When YScO3 (P2/m) (+0.5% isotropic strain within the (001) plane) is calculated with PBE, the computed lowest direct band-gap energy E_dir is 3.974 eV.
We ran MACE-MPA-0 (machine-learned potential) on GaAlPSb (Pmm2) and found that its V/N is 24.8 A^3/atom.